Computed values

Within r2SCAN and HSE06, CuGa2O(SeO3)3 [Pmna] is found to have a band center of the strongest IR absorption of 677 1/cm, an intensity of the strongest IR band of 1565 km/mol, an infrared intensity sum of 9592 km/mol and a highest polar longitudinal optical phonon frequency of 887 1/cm.
Within r2SCAN, MgSiTeO6 [P-31c] is found to have a band center of the strongest IR absorption of 596 1/cm, an intensity of the strongest IR band of 3045 km/mol, an infrared intensity sum of 6348 km/mol and a highest polar longitudinal optical phonon frequency of 836 1/cm.